Calculated properties

AlNi$_5$Se$_2$ (I4/mmm, No. 139) | LDA | density of states within about 0.2 eV of the Fermi energy: 0.523 states/eV per atom
BeCdHgSe3 (P3m1), on the lattice of BeCdHgS3 | M06-2X | calculated electronic band gap: 4.15 eV
C4Br4S3 (P-1) | HSE06+D3 | lattice parameter a: 8.137 angstrom | lattice constant b: 8.333 angstrom | cell parameter along the c axis: 9.155 angstrom | ρ: 2.787 g cm⁻³ | average nearest-neighbor distance: 1.706 angstrom | minimum first-shell distance around Br: 1.848 angstrom
AuLaSb (P6$_3$/mmc, No. 194) | r²SCAN | ΔE$_f$: -1.12 eV/atom
Cs2NaBi (P63/mmc) | r²SCAN | single-crystal elastic constant C33: 14.80 GPa | single-crystal elastic constant C44: 6.80 GPa | Poisson's ratio (Hill): 0.243 | v$_L$ (polycrystal): 2.126 km s⁻¹ | speed of sound (shear waves, polycrystal): 1.238 km s⁻¹ | θ$_D$ from the mean sound velocity: 112.3 K
Pb$_4$STe$_3$ (R3m, No. 160) | LDA | calculated electronic band gap: 0.44 eV
Al$_5$AsGaP$_5$ (Pmm2, No. 25) | SevenNet-l3i5 (machine-learned potential) | θ$_D$ from the mean sound velocity: 449.2 K
Ag$_2$CaGe$_2$ (I4/mmm, No. 139), biaxially strained by +1.5% in the (001) plane | GGA-PBEsol | density of states within about 0.2 eV of the Fermi energy: 0.298 states/eV per atom | E$_{strain}$: 2.360 meV per atom | average in-plane stress (σ$_{xx}$ + σ$_{yy}$)/2 (tensile > 0): 1.277 GPa